DFT results

With DFT-LDA, we obtain for the (101) surface of CoPt (I41/amd) (10.0 Å film) a net magnetic moment of 1.14 μB/atom.
With PET-MAD-S 1.6 (machine-learned potential), we obtain for CaSb7Te6 (Pm) (close dopant pair) an interaction energy of the pair (negative for attraction) of 0.144 eV.
Calculations on an atomically thin sheet of lead diiodide (P3m1) (4L) with r²SCAN+rVV10 yield a cleavage energy of 0.19 J/m2.
Calculations on Sc6Te3S2 (C2) with SCAN+rVV10 yield a density of states within about 0.4 eV of the Fermi level of 0.617 states/eV per atom.
With SCAN, we obtain for Pb substituting for As (site 1 of 2) in SrLaAs2O8 (I-4) (1 in 4) (remark: doubtful: it includes the strain energy of another functional's geometry) a substitution energy of 5.25 eV.
Calculations on In3Ir2 (P-3m1) with r²SCAN yield a lattice constant a of 4.509 Å, a lattice constant c of 5.518 Å, a density of 12.46 g/cm³, a mean distance to the nearest neighbour of 2.725 Å and a shortest distance between two atoms of 2.724 Å.
With optB86b-vdW, we obtain for Zr_{La} in CuLaO3 (Ama2) (substitution level 1/8) a net spin moment of the cell of 0.996 μB and a largest spin moment on one atom of 0.172 μB.
With r²SCAN, we obtain for Cu11Al (P-62m) a formation energy of -0.06 eV/atom.
Calculations on Bi2In3AgAu4 (P3m1) with r²SCAN yield a density of states within about 0.4 eV of the Fermi level of 0.377 states/eV per atom.
With HSE, we obtain for the (11-20) face of Y4SnC2Bi (P-6m2) (3.6 Å thick film) (remark: doubtful) an electron affinity of 2.15 eV.
Calculations on V_{Sn}^0 in Sn3La5Br (P63/mcm) (36 atoms/cell) with HSE yield a density of states within about 0.4 eV of the Fermi level of 0.694 states/eV per atom.
Calculations on Y4N2S2Se (C2/m) with PET-MAD-S 1.6+D3(BJ) (machine-learned potential) yield a formation energy of -2.26 eV/atom.